## (1 0 0) Sr₄Sb₂N surface (space group I4/mmm, #139), 5.0 Å slab
HISS results
calculated E_g: 0.00 eV

## InGa₂P₃ (space group C2/m, #12)
r2SCAN+D3(BJ) results
calculated E_g: 0.86 eV

## (1 0 0) CaMnIrGe₂ surface (space group I-4m2, #119), 8.0 Å slab
HISS results
calculated E_g: 0.00 eV

## RuFeSi (space group Cmcm)
DFT (r2SCAN) results
calculated E_g: 0.00 eV

## (0 0 1) CaIr₄Si₂ surface (space group P4₂/mnm, #136), 3.8 Å slab
DFT-PBEsol results
calculated E_g: 0.00 eV

## (1 0 1) V₈Pt surface (space group I4/mmm, #139), 11.4 Å slab
DFT (r2SCAN) results
calculated E_g: 0.00 eV

## W₂S₃Te (space group Cm, #8), ultrathin sheet, 1-layer
optB86b-vdW results
calculated E_g: 1.57 eV

## (10-10) KBiTe₂ surface (space group R-3m, #166), 3.9 Å slab
PBEsol+D3(BJ) results
calculated E_g: 0.00 eV